DFT results

[DFT-HSE06] Ag2Cu3Al, film with its surfaces parallel to the (001) planes, about 13 Å thick, orientation given in the ordered crystal's axes, with platinum in place of the outermost silver: workfunction = 4.9 eV
[vdW-DF2] NaF3 (space group R-3m), (11-20) surface, 3.7 Å film: CBM depth below vacuum = 6.9 eV
[DFT-r2SCAN] trigonal In3AsSb2 (space group #156), neutral vacancy on the antimony sublattice (VSb) (site 1 of 4), supercell of 36 atoms: average nearest-neighbor outward relaxation at the defect site = -0.282 angstrom, maximum atomic displacement in the host lattice = 0.484 angstrom
[r²SCAN+D3(BJ)] monoclinic La2Rh2Zn (space group #15), (001) facet, 11.5 Å slab: workfunction = 3.4 eV